DFT results

Crystal; Symmetry; Case; Functional; Remark; Result
In5As4Sb; Cm, no. 8; neutral In vacancy (next to 4 As), supercell size: 30 atoms; r²SCAN; -; "mean outward NN displacement Δr around the defect -0.255 Å; maximum atomic displacement in the host lattice 0.317 Å"
Ta2WS5Se; Cm, no. 8; two-dimensional crystal, 2 monolayers; LDA; doubtful; vacuum work function 6.15 eV
Ti5In2Sn; I4/mmm, no. 139; (100) surface, 4.1 Å thick layer; GGA-PBEsol; -; surface energy per unit area 1.58 J m-2
Ni3AuZn2; P4/mmm; -; rMS-RPBEl; -; density of states within about 0.2 eV of the Fermi energy 0.444 states/eV per atom